Within r²SCAN+SOC, tetragonal TiPd2Cu (space group I4/mmm, No. 139) (with the lattice vectors of HfPd2Cu) is found to have a mean density of states in a window of roughly ±0.2 eV centred on EF of 0.503 states/eV per atom and a mean Fermi velocity ⟨vF⟩ of 3.960 10⁵ m/s.

Within r2SCAN meta-GGA, tetragonal SrMgZn5 (space group I-4m2, No. 119) is found to have a ρ_calc of 5.654 g/cm^3, a mean nearest-neighbor separation of 2.677 Å, a cell length a of 6.904 Å, a c of 5.408 Å and an avg. 1NN shell distance (Zn site) of 2.902 Å.

monoclinic In3Ga2P2Sb3 (space group C2, No. 5) ((010) biaxial strain, ε∥ = +1.6%, ε⊥ = 0) was studied in HISS, where its calculated Eg^dir equals 1.083 eV, its ΔE vs. the undeformed cell equals 6.175 meV per atom and its mean in-plane stress σ∥ (positive = tensile) equals 2.127 GPa.

Within DFT-LDA, HfZr3Se6Te2 (space group P3m1) is found to have a mean density of states in a window of roughly ±0.4 eV centred on EF of 0.242 states/eV per atom.